Calculated properties

| crystal | system | method | ²⁷Al quadrupolar coupling constant [MHz] | spin-up minus spin-down electron count in the atom's Voronoi cell [electrons] |
|---|---|---|---|---|
| AlN | tungsten-for-aluminum substitution, charge +1, spin 1, about C3v symmetry, nucleus: Al with 4 N at 1.87 to 1.90 Å, 3.19 Å from the atom with the most spin, mean of 6 alike | DD-PBE0 on HSE06 geometries | 3.76 | 0.011 |
| sapphire (Al2O3) | hafnium–yttrium defect pair (Hf_Al–Y_Al), charge 0, spin 1/2, about C3 symmetry, nucleus: Al with 6 O at 1.84 to 2.01 Å, 3.53 Å from the atom with the most spin, mean of 3 alike | PBEsol on HSE06 geometries | -3.76 | 0.001 |